Simulation summary

| crystal | symmetry | case | theory | calculated energy gap [eV] | observed |
|---|---|---|---|---|---|
| Ge3SnSe2Te2 | P4mm | [110] axis strained uniaxially by -1.6% | HSE06 hybrid DFT | 0.5 | - |
| BaLuP2O8 | P-3m1 | (0001) in-plane biaxial strain of +2%, no out-of-plane cell relaxation | HSE06 hybrid DFT | 0.0 | - |
| β-tin monoselenide | - | under biaxial strain of +1.5% in the (001) plane | M06-SX | 0.7 | unstrained SnSe (phase not stated): band gap = 0.9 eV (indirect, bulk) |
| Sc2Bi2Sb2S9 | Cm | - | r²SCAN+D3(BJ) | 1.2 | - |
| Sc6WO12 | R-3 | under an applied pressure of 1.5 GPa | M11 | 10.2 | - |
| TcCuF6 | R-3 | under biaxial strain of -0.75% in the (0001) plane | AM05 | 0.0 | - |
| CdHgZn4Se6 | P3m1 | - | evGW0@r²SCAN | 1.2 | - |
| PdCo2Sn4 | C2/m | +0.8% biaxial strain in the (100) plane | HSE06 hybrid DFT | 0.0 | - |
| Fe3B (triiron boride) | Pnma | (010) in-plane biaxial strain of +2%, no out-of-plane cell relaxation | HISS | 0.0 | - |
| P4S9 (tetraphosphorus nonasulfide) | P2_1/c | - | rVV10 | 2.2 | - |
| bronze-phase titania | - | +6.75% [001]/[010] shear strain | HSE06 hybrid DFT | 4.4 | TiO2 (TiO2 (B), C2/m): band gap = 3.0 eV (n-type) |
| MnPtCu2 | P4/mmm | under an applied pressure of 7.5 GPa | HISS | 0.0 | - |